cubic Nb$_6$IrGa (#200)
functional: r2SCAN meta-GGA
bulk modulus K: 203 GPa